DFT results

crystal, method, remark, n-type Schottky barrier [eV], p-type Schottky barrier [eV]
Zn(0001) contact to ML MoS2, r²SCAN+rVV10 with HSE06 band edges, "this method failed a lab check: a barrier's change between two contacts, against spectra", 0.423, 1.655
Eu contact to InP(100), r²SCAN with HSE06 band edges, this method failed a lab check: a barrier's change between two contacts on one III–V crystal; this method failed a lab check: a barrier's change between two nitrides or other such compounds on Si or Ge, -0.05, 1.39